[LDA] (100) TiSiSb surface (space group P4/nmm, no. 129), 10.8 Å slab: near-Fermi-level density of states (DOS, window half-width ≈ 0.2 eV) = 0.663 states/eV per atom
[HSE06] Sc4S3 (space group Cmmm), Te substituting for S (site 1 of 2), 1 in 12: near-Fermi-level density of states (DOS, window half-width ≈ 0.4 eV) = 0.438 states/eV per atom
[HISS] Al₆Ag₂Ni₃Co (space group I4mm, no. 107): near-Fermi-level density of states (DOS, window half-width ≈ 0.4 eV) = 0.286 states/eV per atom, Co₂AgAl₃–Ni₂AgAl₃ mixing energy (P4/mmm endmembers as reference) = 31.55 meV/atom
[MS-PBEl] ZnAuY₂ (space group P4/mmm, no. 123), neutral Au antisite on the Zn site (Au_Zn), 32-atom simulation cell: near-Fermi-level density of states (DOS, window half-width ≈ 0.4 eV) = 0.622 states/eV per atom
[MS0] (100) SnAg₃ surface (space group I4/mmm, no. 139), 8.4 Å slab (remark: doubtful: it includes the strain energy of another functional's geometry): surface formation energy = 0.85 J m-2
[PBEsol] Sn₈InAlCu₆Ca₄ (space group I4̄2m, no. 121): formation energy = -0.34 eV atom⁻¹
[PBEsol] Pt₃CaP (space group C2/m, no. 12), neutral Pt-site vacancy (V_Pt) (9-fold site), 30-atom simulation cell: near-Fermi-level density of states (DOS, window half-width ≈ 0.4 eV) = 0.382 states/eV per atom
[r²SCAN] (100) SnCu₂Sc₂ surface (space group P4/mbm, no. 127), 3.5 Å slab: near-Fermi-level density of states (DOS, window half-width ≈ 0.2 eV) = 0.882 states/eV per atom
[HISS] LaIr2PdAl4 (space group R-3m), (10-10) surface, 4.9 Å film (remark: doubtful: it includes the strain energy of another functional's geometry): surface formation energy = 1.54 J m-2
[r2SCAN+D3(BJ)] Sn₂TaS₄Se₂ (space group P3̄m1, no. 164), Ga atom occupying a Sn lattice site (Ga_Sn), substituted fraction x = 1/8: near-Fermi-level density of states (DOS, window half-width ≈ 0.4 eV) = 0.313 states/eV per atom
[PBEsol] CaYSe2F (space group P4/nmm): near-Fermi-level density of states (DOS, window half-width ≈ 0.4 eV) = 0.249 states/eV per atom
[PET-OMat-S (machine-learned potential)] RhLaSi₂ (space group Cmcm, no. 63): mean atomic volume = 19.4 Å3/atom